Calculations on S diffusion along the coincidence interface of Cu(111) with bcc Ta(110) (14:10 lattice match, 10.2° rotation, strains of 3.1% and -2.7% in Ta) with DFT (PBEsol) (remark: the same calculation in r2SCAN missed its lab check; an idealized interface) yield a vacancy-mediated migration barrier of substitutional S on Cu sites along [-101], as an S–vacancy pair of 1.61 eV, a vacancy-mediated migration barrier of substitutional S on Cu sites along [1-21], as an S–vacancy pair of 1.61 eV, a barrier to sulfur migration by an interstitial or interstitialcy mechanism along [-101] of 1.92 eV and a barrier to sulfur migration by an interstitial or interstitialcy mechanism along [1-21] of 1.92 eV.